DFT results

organosilicate glass (SiCOH) with CH2 as a quarter of its bridges (modelled as Si32C16O48H32), reaction Si-O + HCl → Si-Cl + H-O of one molecule with one Si-O bond, at one 1.63 Å bond picked as typical, with the attacked Si bonded to 3 O and 1 C, and the leaving O to 2 Si at an angle of 140° to the bond; PBE0-D3(BJ) on r²SCAN+rVV10 geometries (remark: the glass is a bond-switching model); calculated gap of the cell at Γ (before the molecule comes): 7.01 eV; calculated gap of the cell at Γ (with the molecule beside it, before it reacts): 7.04 eV
Al₃O₃N (amorphous), reaction Al-N + H2O → Al-OH + H-N of one molecule with one Al-N bond, at one 1.87 Å bond picked for a low transition state, with the attacked Al bonded to 3 O and 1 N, and the leaving N to 4 Al at angles of 87°, 116° and 129° to the bond; PBE0-D3(BJ) on r²SCAN+rVV10 geometries (remark: a learned potential made the glass; the attacked bond doesn't fully break); calculated gap of the cell at Γ (at the transition state): 5.58 eV; calculated gap of the cell at Γ (in the product): 5.58 eV
SiO₂ (amorphous, Si:OH = 6:1, model formula Si₃₆O₇₅H₆), reaction Si-OH + H2 → Si-H + H2O of one molecule with one Si-OH bond, at one 1.61 Å bond picked as typical, with the attacked Si bonded to 4 O, and the leaving O to 1 H and 1 Si at an angle of 127° to the bond; PBE0-D3(BJ) on r²SCAN+rVV10 geometries (remark: the glass is a bond-switching model); calculated gap of the cell at Γ (before the molecule comes): 8.20 eV; calculated gap of the cell at Γ (with the molecule beside it, before it reacts): 8.25 eV; calculated gap of the cell at Γ (at the transition state): 6.61 eV; calculated gap of the cell at Γ (in the product): 8.22 eV
amorphous MgAl2O4, reaction Mg-O + H2O → Mg-OH + H-O of one molecule with one Mg-O bond, at one 2.27 Å bond picked for a low transition state, with the attacked Mg bonded to 5 O, and the leaving O to 2 Al and 2 Mg at angles of 86°, 89° and 127° to the bond; PBE0-D3(BJ) on r²SCAN+rVV10 geometries (remark: a learned potential made the glass); calculated gap of the cell at Γ (before the molecule comes): 6.06 eV; calculated gap of the cell at Γ (with the molecule beside it, before it reacts): 6.18 eV; calculated gap of the cell at Γ (at the transition state): 6.21 eV; calculated gap of the cell at Γ (in the product): 6.23 eV